Simulation summary

compound  case  functional  remark  areal density of O(film)–Si(electrode) contacts [per nm²]  closest O(film)···Si(electrode) contact [Å]  ⟨d⟩ of O(film)–Si(electrode) contacts [Å]  areal density of Zr(film)–Si(electrode) contacts [per nm²]  closest Zr(film)···Si(electrode) contact [Å]  ⟨d⟩ of Zr(film)–Si(electrode) contacts [Å]
a shorted capacitor of polar (Pca21) ZrO2 (001) between Si-ended CoSi2(001) electrodes  8 cation planes thick, fluorite-type CoSi2 strained to fit the film, abrupt single-domain model, polarization counted from cubic fluorite, at the interface that the polarization points away from  r2SCAN+rVV10  not checked against measurements  7.5  1.67  1.67  18.8  3.21  3.31
polar orthorhombic Hf0.5Zr0.5O2(001) thin film (space group Pca2_1) with silicon-terminated WSi2(001) top and bottom electrodes shorted together  8 cation planes thick, ordered alloy, tetragonal WSi2 strained to fit the film, abrupt single-domain model, polarization counted from cubic fluorite, at the interface that the polarization points toward  r2SCAN+rVV10  not checked against measurements; the film reconstructed here  3.8  1.71  1.71  9.5  2.67  2.98